DFT results

When a neutral Co vacancy (V(Co)) in La₂Co₂GeSi (#99) (24-atom host supercell) is calculated with r2SCAN meta-GGA (remark: doubtful), the DOS near EF (about ±0.4 eV) is 0.620 states/eV per atom, the near-EF spin polarization is 2.08 %, the total spin magnetic moment of the cell is 3.939 μ_B and the maximum local spin moment is 1.135 μ_B.

We ran r²SCAN+SOC on a neutral Hg vacancy (V(Hg)) in BaHg₂ (#74) (24-atom host supercell) and found that its DOS near EF (about ±0.4 eV) is 0.703 states/eV per atom.

We ran vdW-DF-cx on VNb₂TaC₄ (#123) (remark: doubtful: the cells may differ in a second way, such as a distortion that only some of them made, so their differences needn't come from the stated change) and found that its DOS near EF (about ±0.4 eV) is 0.462 states/eV per atom.

When Sc₄Ni₂GaGe₄ (#12) is calculated with r2SCAN meta-GGA, the DOS near EF (about ±0.4 eV) is 0.435 states/eV per atom, the GH is 65.17 GPa, the polycrystalline Young's modulus (Hill) is 163.6 GPa, the isotropic Poisson ratio (VRH) is 0.255, the polycrystalline longitudinal sound velocity is 5.775 km s⁻¹ and the transverse sound velocity vt of the polycrystalline aggregate is 3.312 km s⁻¹.

When a neutral Ge vacancy (V(Ge)) (site 1 of 2) in Si₄CGe₃ (#115) (64-atom host supercell) is calculated with optPBE-vdW, the DOS near EF (about ±0.4 eV) is 0.093 states/eV per atom.

We ran HISS on a Si-for-Sb substitution (Si(Sb)) in Pt₅SnSb (#123) (1-in-4 replacement) and found that its DOS near EF (about ±0.4 eV) is 0.248 states/eV per atom.

When ScIn₂S₄ (#74) is calculated with DFT (PBEsol), the DOS near EF (about ±0.4 eV) is 0.399 states/eV per atom.

We ran DFT (PBEsol) on Cl substituting for C in Lu3TlC (Pm-3m) (1 in 8) and found that its DOS near EF (about ±0.4 eV) is 0.275 states/eV per atom.

When InGa2AlAs4 (C2/m) is calculated with DFT-LDA, the DOS near EF (about ±0.4 eV) is 0.393 states/eV per atom.

We ran DFT (PBEsol) on a neutral Ge-on-Sn antisite (Ge(Sn)) in SnGe₇ (#12) (32-atom host supercell) and found that its DOS near EF (about ±0.4 eV) is 0.062 states/eV per atom.

We ran HISS on Ag substituting for Pd (site 1 of 3) in La2Pd4Ge3Si (P-4m2) (1 in 16) and found that its DOS near EF (about ±0.4 eV) is 0.365 states/eV per atom.

We ran rev-vdW-DF2 on a Ti-for-Nb substitution (Ti(Nb)) in Nb₃S₄ (#176) (1-in-12 replacement) and found that its DOS near EF (about ±0.4 eV) is 0.414 states/eV per atom.

We ran optPBE-vdW on FeNiSnO₄ (#74) (remark: doubtful: the average over energy may be far from the value at the Fermi level itself, and can even change the other way) and found that its DOS near EF (about ±0.4 eV) is 0.507 states/eV per atom.

We ran r²SCAN-L on a neutral S vacancy (Vac(S)) in V₄C₂PS (#187) (32-atom host supercell) and found that its DOS near EF (about ±0.4 eV) is 0.590 states/eV per atom.

When an Al-for-Si substitution (Al(Si)) in Ag₂CuSiS₄ (#82) (1-in-4 replacement) is calculated with r2SCAN meta-GGA, the DOS near EF (about ±0.4 eV) is 0.592 states/eV per atom.

When Nb3VO8 (Pm) is calculated with DFT-LDA, the DOS near EF (about ±0.4 eV) is 0.614 states/eV per atom, the near-EF spin polarization is 19.10 % and the maximum local spin moment is 1.945 μ_B.

When Hf₂Cr₃Si (#194) is calculated with optB88-vdW, the DOS near EF (about ±0.4 eV) is 0.908 states/eV per atom.

When Ca₂Ag₅Zn₅ (#47) is calculated with HSE06 hybrid DFT, the DOS near EF (about ±0.4 eV) is 0.372 states/eV per atom.

We ran r²SCAN+SOC on a Si-for-Al substitution (Si(Al)) in Zr₅Cu₂Al (#12) (1-in-4 replacement) and found that its DOS near EF (about ±0.4 eV) is 0.809 states/eV per atom.

When a Ge-for-Ga substitution (Ge(Ga)) (12-fold site) in La₃Ga₃Al₈ (#71) (1-in-9 replacement) is calculated with DFT (PBEsol), the DOS near EF (about ±0.4 eV) is 0.388 states/eV per atom.

We ran HISS on a neutral Si-on-C antisite (Si(C)) (site 4 of 4) in GeSiC (#1) (48-atom host supercell) and found that its DOS near EF (about ±0.4 eV) is 0.092 states/eV per atom.

We ran vdW-DF3-opt1 on TiNb7Al4C4 (P3m1) and found that its DOS near EF (about ±0.4 eV) is 0.381 states/eV per atom.

We ran r2SCAN meta-GGA on an Ag-for-Sc substitution (Ag(Sc)) in Sc₂C (discandium carbide) (#164) (1-in-18 replacement) and found that its DOS near EF (about ±0.4 eV) is 0.636 states/eV per atom.

We ran r2SCAN meta-GGA on Sb substituting for Se (5-fold site) in In4Se3S2 (C2/m) (11.1% Sb) and found that its DOS near EF (about ±0.4 eV) is 0.222 states/eV per atom.

When Ca₈PtIn₂ (#2) is calculated with HSE06 hybrid DFT, the DOS near EF (about ±0.4 eV) is 0.576 states/eV per atom.

We ran r2SCAN meta-GGA on a neutral Al-on-Cu antisite (Al(Cu)) in HfZrPd₂Cu₂Al₂ (#115) (32-atom host supercell) and found that its DOS near EF (about ±0.4 eV) is 0.306 states/eV per atom.

We ran r2SCAN meta-GGA on a Cd-for-Cu substitution (Cd(Cu)) in CoCuAl (#216) (1-in-16 replacement) and found that its DOS near EF (about ±0.4 eV) is 0.503 states/eV per atom, its near-EF spin polarization is -25.25 %, its total spin magnetic moment of the cell is 28.41 μ_B and its maximum local spin moment is 1.849 μ_B.

We ran DFT (PBEsol) on V substituting for Ta in Ta4AlS8 (F-43m) (25% V) and found that its DOS near EF (about ±0.4 eV) is 0.467 states/eV per atom.

When a Pt-for-Co substitution (Pt(Co)) in Ru₃CoAl₄ (#123) (1-in-4 replacement) is calculated with r2SCAN meta-GGA, the DOS near EF (about ±0.4 eV) is 0.613 states/eV per atom.

When a Si-for-C substitution (Si(C)) (next to 3 Mo and 3 Ta) in Ta₃MoC₂ (#156) (1-in-8 replacement) is calculated with DFT (PBEsol), the DOS near EF (about ±0.4 eV) is 0.386 states/eV per atom.

When Pt7PdGe2Si6 (Pm) is calculated with r²SCAN+D3(BJ), the DOS near EF (about ±0.4 eV) is 0.244 states/eV per atom.

We ran DFT (PBEsol) on a neutral Sb vacancy (V(Sb)) (site 3 of 5) in In₅Ga₂As₂Sb₅ (#160) (42-atom host supercell) (remark: doubtful: it relaxed to a cell whose proportions differ from the given one's by over 8%) and found that its DOS near EF (about ±0.4 eV) is 0.125 states/eV per atom.